{"compound": "Ag4Mn3O8 (silver manganese oxide)", "space_group": "P4132", "method": "r2SCAN+U", "crystal density [g/cm3]": 6.53, "energy relative to competing phases [meV atom⁻¹]": 50}
{"compound": "Lu2Hf4O11 (lutetium hafnium oxide)", "space_group": "Cm", "method": "DFT-r2SCAN", "crystal density [g/cm3]": 10.24, "energy relative to competing phases [meV atom⁻¹]": 5, "cohesive energy of the solid [eV atom⁻¹]": 7.67}
{"compound": "Cs6PtTe2", "space_group": "Immm", "method": "DFT-PBE", "crystal density [g/cm3]": 4.12, "energy relative to competing phases [meV atom⁻¹]": 9, "cohesive energy of the solid [eV atom⁻¹]": 2.33}
{"compound": "Li2HfAs2 (lithium hafnium arsenide)", "space_group": "P-3m1", "method": "DFT-r2SCAN", "crystal density [g/cm3]": 6.19, "energy relative to competing phases [meV atom⁻¹]": -59, "cohesive energy of the solid [eV atom⁻¹]": 4.04, "N(EF) [per eV per atom]": 0.04}